1. MgZnSe2(110) (P4/mmm, tetragonal), 8.2 Å thick: DFT-r2SCAN theoretical band gap 0.00 eV
2. GaAlN2 (Pmn21): GLLB-SC theoretical band gap 4.39 eV
3. anatase hafnium oxide(110), 7.1 Å thick: HSE06@PBE theoretical band gap 5.01 eV [experiment: bulk HfO2 (phase not stated): band gap = 5.68 eV (approximate value)]
4. Ga2AsSb(11-20) (P3m1, trigonal), 4.2 Å thick: HSE06+D4 theoretical band gap 2.16 eV [experiment: bulk GaAs0.5Sb0.5 (alloy, F-43m): band gap = 0.81 eV]